{"compound": "Os2Al3", "space_group": "I4/mmm", "system": "O at a vacancy of Os near Os on Al's site, replacing one 2a Al atom", "method": "r2SCAN meta-GGA", "remark": "not checked against measurements; it's magnetic in only some functionals", "formation energy relative to that of interstitial O next to a vacancy of Al, vacancy on the 2a Al site [eV]": -2.64}